| Crystal | Symmetry | System | Theory | Remark | Result |
|---|---|---|---|---|---|
| second transition state in the aqueous cleavage of the Si-N bond of Si(OH)3-NH2 (a cluster model of silicon nitride) by water (helped by NH4⁺) | - | 3 further explicit waters, etchant at 1 mol/L, associative path; at this point: 2 H transfers | B3LYP-D4/C-PCM | - | distance between the central Si and the leaving N 1.939 Å; imaginary frequency (absolute value) 1017 cm⁻¹ |
| unsupported (101) nanosheet comprising 3 cationic layers of orthorhombic Pca21-Hf0.5Zr0.5O2 | - | clean slab, c as the polar axis, Hf layers alternating with Zr layers, sides named by the initial, as-cut polarization | HSE06 on r2SCAN+rVV10 geometries | not checked against measurements; the film left that phase as it relaxed, and what it became depends on the search | surface excess energy per unit area relative to the parent crystal, averaged over both sides 1.503 J/m^2; E_rel (reference: bulk monoclinic P21/c) 1217.0 meV per cation; E_vac(P+ face) − E_vac(P− face) 0.08 eV |
| 4H-silicon carbide | - | substitutional Ga on the C site (GaC), 4H, C(h) site, charge state +2, 3 unpaired electrons, free-carrier scattering neglected, directionally averaged | PBEsol (partly with r2SCAN force constants) + T-matrix and Boltzmann transport | the same calculation in r2SCAN missed its lab check on dopants that give free carriers; the defect's scattering is probably a little low; leaves out scattering by the defect's spin or reorientation; from a small supercell, whose images affect the defect strongly | critical defect density n_c for a 10% loss of lattice thermal conductivity (LTC) at 300 K 1.3e+18 cm⁻³; critical defect density n_c for a 50% loss of lattice thermal conductivity (LTC) at 300 K 4.1e+19 cm⁻³ |
| diamond cubic silicon | Fd-3m | interstitial O atom next to an interstitial O atom (O_i–O_i), charge 0, Cs symmetry, local vibrational mode: the 3rd highest of 4 | DFT (r2SCAN) | - | fraction of the mode's kinetic energy on a Si atom 1.62 Å from the defect's O atom 0.36; fraction of the mode's kinetic energy on a Si atom 1.64 Å from the defect's O atom 0.22; proportion of the vibrational mode's kinetic energy carried by one atom of the defect's oxygen pair 0.15; mode kinetic energy fraction on the second of the defect's two O atoms 0.14; fraction of the mode's kinetic energy on a Si atom 1.65 Å from the defect's O atom 0.12 |